First-principles data

bixbyite In2O3 (Ia-3, #206), Ga_In–N_O pair, charge 0, spin 1/2, on the In site with 6 O at a mean 2.19 Å, about C1 symmetry, nucleus: In with 5 O at 2.17 to 2.21 Å and 1 N at 2.25 Å, 2.25 Å from the atom with the most spin by PBEsol on HSE06 geometries (remark: the isotropic part lacks core polarization) => A_iso(¹¹⁵In) -158 MHz, axial hyperfine parameter b for indium-115 (with A∥ = a + 2b) 2.35 MHz